DFT (r2SCAN) gives CoGe₄NiPt₂ (space group Pm, No. 6) (+0.8% [100] uniaxial strain) a density of states within about 0.2 eV of the Fermi level of 0.346 states/eV per atom, an energy relative to the unstrained cell of 0.433 meV/atom and a uniaxial stress, positive in tension of 1.175 GPa.

DFT (PBE) gives BCV (space group P-6m2, No. 187) (ε_biax = +2.4% in the (11-20) plane, all other strains zero) a density of states within about 0.2 eV of the Fermi level of 0.627 states/eV per atom and a mean Fermi velocity of 4.072 10⁵ m/s.

DFT (PBEsol) gives Ag₄O₄V (space group I-4, No. 82) (biaxially strained by +1% in the (100) plane) (remark: doubtful) a density of states within about 0.2 eV of the Fermi level of 0.224 states/eV per atom.

r2SCAN+rVV10 gives L12 Cu₃Pd a density of states within about 0.2 eV of the Fermi level of 0.338 states/eV per atom.